Crystal  Space group  System  Method  Remark  Result
zinc-blende GaAs  F-43m  B on Ga's site next to a vacancy of As, charge +1, atom: As with 1 B at 2.05 Å and 3 Ga at 2.51 to 2.52 Å, 2.1 Å from the defect  r²SCAN ΔSCF  such values missed their lab check; one k-point can split like atoms by about 0.3 eV  As 3d core-level shift relative to the perfect crystal 0.54 eV; initial-state contribution to the As 3d core-level shift relative to the perfect crystal 0.53 eV; final-state term of the As 3d CLS (referenced to the defect-free bulk) 0.01 eV
Al2O3 on As-terminated In0.5Ga0.5As(001)  -  As atom (bonded to 2 Ga at 2.48 Å and 2 In at 2.63 to 2.70 Å; 3.6 Å from the defect's centre; 4.0 Å into the In0.5Ga0.5As from the interface) at O on As's site with added H (charge 0; 4.4 Å into the In0.5Ga0.5As from the interface) in a stack  r²SCAN ΔSCF on HSE06 geometries  atoms' shifts narrowly missed their lab check; one small model of the interface; the alloy is an ordered stand-in  As 3d core-level shift (CLS) from the mean binding energy inside the In0.5Ga0.5As in the absence of the defect 0.01 eV
CuAu-I ordered InGaAs2  -  interstitial H adjacent to an In monovacancy, In and Ga in alternate (001) planes (the real alloy is mostly random), charge -2, atom: As with 1 H at 1.51 Å, 2 Ga at 2.49 Å and 1 In at 2.64 Å, 1.5 Å from the defect  r²SCAN ΔSCF  such values missed their lab check; one k-point can split like atoms by about 0.3 eV  As 3d core-level shift relative to the perfect crystal 0.04 eV; initial-state contribution to the As 3d core-level shift relative to the perfect crystal -0.17 eV; final-state term of the As 3d CLS (referenced to the defect-free bulk) 0.21 eV
c-Si  -  interstitial Cl adjacent to an As substitutional, charge 0, atom: As with 6 Si at 2.37 to 2.94 Å and 1 Cl at 2.70 Å, part of the defect  PBEsol ΔSCF on r²SCAN geometries  such values missed their lab check; one k-point can split like atoms by about 0.3 eV  As 3d XPS chemical shift vs. As on the Si site (q = +1) -1.27 eV
wurtzite GaN  -  N monovacancy adjacent to As substituting for N, charge +1, atom: As with 4 Ga at 2.26 to 2.29 Å, part of the defect  HSE06 ΔSCF on r²SCAN geometries  such values missed their lab check  As 3d XPS chemical shift vs. As on the Ga site (q = +2) -4.72 eV
α-quartz SiO2  -  C substituting for O adjacent to As substituting for Si, charge -1, atom: As with 1 C at 1.79 Å and 2 O at 1.85 to 1.89 Å, part of the defect  HSE06 ΔSCF on r²SCAN geometries  such values missed their lab check  As 3d XPS chemical shift vs. As on the Si site (q = +1) -6.32 eV
4H-SiC  -  C monovacancy adjacent to As substituting for Si, 4H polytype, charge -1, on the C site with 4 Si at 1.89 Å and the Si site with 4 C at 1.89 to 1.90 Å, atom: As with 3 C at 1.99 to 2.00 Å, part of the defect  HSE06 ΔSCF on r²SCAN geometries  such values missed their lab check  As 3d XPS chemical shift vs. As on the Si site (q = +1) -2.18 eV